Li5Mg (space group No. 189), (10-10) facet, 13.7 Å thick layer by DFT (PBEsol) → average nearest-neighbor distance ⟨dNN⟩ 3.002 Å, slab thickness between the outermost nuclei 12.56 Å, shortest interatomic distance 2.964 Å
rocksalt hafnium carbide (space group No. 225), (001) facet, 6.9 Å thick layer by DFT-LDA → average nearest-neighbor distance ⟨dNN⟩ 2.236 Å, slab thickness between the outermost nuclei 4.536 Å, shortest interatomic distance 2.204 Å
Na2Au2PbGe (space group No. 8), (010) facet, 9.3 Å thick layer by DFT (PBE) → average nearest-neighbor distance ⟨dNN⟩ 2.763 Å, slab thickness between the outermost nuclei 7.612 Å, shortest interatomic distance 2.519 Å
YInScAlN4 (space group No. 8), (010) facet, 7.0 Å thick layer by DFT (PBE) → average nearest-neighbor distance ⟨dNN⟩ 1.983 Å, slab thickness between the outermost nuclei 5.589 Å, shortest interatomic distance 1.839 Å